B2GP-PLYP-D3(BJ)//ωB97X-D3(BJ) run on the gas-phase ion-pair formation e⁻ + GeH2MeCl → GeH2Me⁺ + Cl⁻ + e⁻ (remark: not checked against measurements) finished: thermodynamic energy threshold E_thr at 0 K = 7.96 eV
ωB97M-V//ωB97X-D3(BJ) run on gas-phase dissociative electron attachment e⁻ + C5Me5H → C10H15⁻ (SMILES [CH2]C1=C(C)C(C)C(C)=C1C) + H, parent molecule: pentamethylcyclopentadiene (remark: not checked against measurements) finished: thermodynamic energy threshold E_thr at 0 K = 3.16 eV